According to r2SCAN meta-GGA, zirconium monoboride (R-3m, rhombohedral) has a phonon energy below which half of the resistivity at 77 K lies of 23 meV. According to PBEsol+SOC, Ni3Sn4 (R-3m) has a phonon energy below which half of the resistivity at 77 K lies of 12 meV. According to r2SCAN meta-GGA, ordered TiGe1.5Si0.5 (Pmma, orthorhombic) has a phonon energy below which half of the resistivity at 77 K lies of 19 meV. At the PBEsol+SOC level, SrAu2Si2 (I4/mmm) shows a phonon energy below which half of the resistivity at 77 K lies of 7.2 meV. According to r2SCAN meta-GGA, TiAl3 (P63/mmc) has a phonon energy below which half of the resistivity at 77 K lies of 21 meV. At the r2SCAN meta-GGA level, Pd2NiSc3 (P4/mmm, tetragonal) shows a phonon energy below which half of the resistivity at 77 K lies of 9.2 meV. At the r2SCAN meta-GGA level, ZnCu2Ni (P4/mmm, tetragonal) shows a phonon energy below which half of the resistivity at 77 K lies of 16 meV. According to r2SCAN meta-GGA, Zr6Ni16Si7 (Fm-3m) has a phonon energy below which half of the resistivity at 77 K lies of 21 meV. According to PBEsol+SOC, C15 W2Hf has a phonon energy below which half of the resistivity at 77 K lies of 17 meV. At the r2SCAN meta-GGA level, GaNiTm (Pnma, orthorhombic) shows a phonon energy below which half of the resistivity at 77 K lies of 9.4 meV. At the PBEsol+SOC level, Ni2SbTe2 (P63/mmc) shows a phonon energy below which half of the resistivity at 77 K lies of 11 meV. At the PBEsol+SOC level, TiHf2N (Immm, orthorhombic) shows a phonon energy below which half of the resistivity at 77 K lies of 15 meV.